Crystal	Symmetry	Case	measured	Theory	Result
TiS3	P21/m	P substituting for S (site 2 of 3), 1 in 24	-	PBE+D3(BJ)	calculated gap between filled and empty levels 0.000 eV
Mg2Si2As3P	C2	-	-	DFT-PBEsol	formation energy -0.32 eV/atom
Mg2Zn3O5	R3m	Cd substituting for Zn (site 2 of 3), 1 in 9	Zn0.6Mg0.4O (alloy, wurtzite, P63mc): optical gap = 4.35 eV (film, 298 K, approximate, excitonic absorption edge, barrier layers, optical transmittance)	HSE06@PBE	calculated widest gap near the Fermi level 2.654 eV; calculated gap between filled and empty levels 2.654 eV
(001) TiGeSi surface	P2/c	film thickness 6.5 Å	-	DFT-PBEsol	work function 4.08 eV